Calculated properties

At the r2SCAN meta-GGA level, SrMgGe2 (strontium magnesium germanide) (Pnma) shows a permittivity at 633 nm (ε1) of 8.0 and a permittivity at 633 nm (ε2) of 13.
According to r2SCAN meta-GGA, Sc5RhPt4 intermetallic (P4/mmm) has a permittivity at 633 nm (ε1) of -7.6 and a permittivity at 633 nm (ε2) of 7.5.
According to r2SCAN meta-GGA, Hf2AuP (hafnium gold phosphide) (R-3m) has a permittivity at 633 nm (ε1) of -2.8 and a permittivity at 633 nm (ε2) of 18.
According to r2SCAN meta-GGA, NdNiSb2 (neodymium nickel antimonide) (P4/nmm) has a permittivity at 633 nm (ε1) of -0.58 and a permittivity at 633 nm (ε2) of 10.
According to r2SCAN+rVV10, LaBi2Cu2O4Te2 (I4/mmm) has a permittivity at 633 nm (ε1) of 7.9 and a permittivity at 633 nm (ε2) of 3.0.
According to r2SCAN meta-GGA, V3C2 (vanadium carbide) (P21/m) has a permittivity at 633 nm (ε1) of 0.47 and a permittivity at 633 nm (ε2) of 24.
At the r2SCAN meta-GGA level, ZrPtCuSi2 (zirconium platinum copper silicide) (I-4m2) shows a permittivity at 633 nm (ε1) of 9.5 and a permittivity at 633 nm (ε2) of 22.
According to r2SCAN meta-GGA, Sr4Pt3Ge (strontium platinum germanide) (Pmm2) has a permittivity at 633 nm (ε1) of 2.2 and a permittivity at 633 nm (ε2) of 11.
At the r2SCAN meta-GGA level, Y2InPb3 intermetallic (Cmmm) shows a permittivity at 633 nm (ε1) of -7.0 and a permittivity at 633 nm (ε2) of 20.
At the r2SCAN meta-GGA level, LaScCo4B4 (lanthanum scandium cobalt boride) (P4/mmm) shows a permittivity at 633 nm (ε1) of 0.32 and a permittivity at 633 nm (ε2) of 20.
According to r2SCAN meta-GGA, MgPd4Ga2Al intermetallic (R-3m) has a permittivity at 633 nm (ε1) of -8.0 and a permittivity at 633 nm (ε2) of 2.4.
At the r2SCAN meta-GGA level, Mg5Rh6P (Immm) shows a permittivity at 633 nm (ε1) of -5.0 and a permittivity at 633 nm (ε2) of 17.
According to r2SCAN meta-GGA, SrPdAuAl2 intermetallic (P4/nmm) has a permittivity at 633 nm (ε1) of -14 and a permittivity at 633 nm (ε2) of 12.
According to r2SCAN meta-GGA, CaMg2Ni intermetallic (Cmcm) has a permittivity at 633 nm (ε1) of -10 and a permittivity at 633 nm (ε2) of 15.
According to r2SCAN meta-GGA, ErFe4Al9Si6 (erbium iron aluminum silicide) (P42/nmc) has a permittivity at 633 nm (ε1) of 21 and a permittivity at 633 nm (ε2) of 28.
At the r2SCAN meta-GGA level, CaYAl intermetallic (P63/mmc) shows a permittivity at 633 nm (ε1) of -6.9 and a permittivity at 633 nm (ε2) of 18.
At the r2SCAN meta-GGA level, Mo3IrB3 (molybdenum iridium boride) (Cmcm) shows a permittivity at 633 nm (ε1) of -5.2 and a permittivity at 633 nm (ε2) of 30.
At the r2SCAN meta-GGA level, Pd8GaBi2 (C2/m) shows a permittivity at 633 nm (ε1) of -7.5 and a permittivity at 633 nm (ε2) of 19.
At the r2SCAN meta-GGA level, YPt2CuAl intermetallic (I-4m2) shows a permittivity at 633 nm (ε1) of -7.6 and a permittivity at 633 nm (ε2) of 13.
According to r2SCAN meta-GGA, SrCa2Pd8Pt (R-3m) has a permittivity at 633 nm (ε1) of -7.7 and a permittivity at 633 nm (ε2) of 21.
According to r2SCAN meta-GGA, Ta3C (tantalum carbide) (R-3m) has a permittivity at 633 nm (ε1) of 1.1 and a permittivity at 633 nm (ε2) of 19.
According to r2SCAN meta-GGA, BaYAg2 intermetallic (P4/mmm) has a permittivity at 633 nm (ε1) of 2.3 and a permittivity at 633 nm (ε2) of 5.7.
At the r2SCAN meta-GGA level, TaVMo6 (Cmmm) shows a permittivity at 633 nm (ε1) of -2.8 and a permittivity at 633 nm (ε2) of 28.
At the r2SCAN meta-GGA level, CaIn6Sn2 intermetallic (P-3m1) shows a permittivity at 633 nm (ε1) of -35 and a permittivity at 633 nm (ε2) of 24.
At the r2SCAN meta-GGA level, Rh2In2Ga (P4/mbm) shows a permittivity at 633 nm (ε1) of 2.3 and a permittivity at 633 nm (ε2) of 17.
According to r2SCAN meta-GGA, BaMgRuIn2 (P4/mmm) has a permittivity at 633 nm (ε1) of 12 and a permittivity at 633 nm (ε2) of 15.
At the r2SCAN meta-GGA level, Sc2AgGa9 (P4/mmm) shows a permittivity at 633 nm (ε1) of -26 and a permittivity at 633 nm (ε2) of 36.
At the r2SCAN meta-GGA level, CeCr2B6 (cerium chromium boride) (Immm) shows a permittivity at 633 nm (ε1) of 0.47 and a permittivity at 633 nm (ε2) of 19.
According to r2SCAN meta-GGA, Cu2Au6Al intermetallic (Fmmm) has a permittivity at 633 nm (ε1) of -13 and a permittivity at 633 nm (ε2) of 5.4.
At the r2SCAN meta-GGA level, CaNi2Cu4 intermetallic (I4/mmm) shows a permittivity at 633 nm (ε1) of -4.3 and a permittivity at 633 nm (ε2) of 18.
According to r2SCAN meta-GGA, ScRhPdSb (scandium rhodium palladium antimonide) (F-43m) has a permittivity at 633 nm (ε1) of 2.0 and a permittivity at 633 nm (ε2) of 12.
At the r2SCAN meta-GGA level, WMn5 intermetallic (F-43m) shows a permittivity at 633 nm (ε1) of -0.54 and a permittivity at 633 nm (ε2) of 37.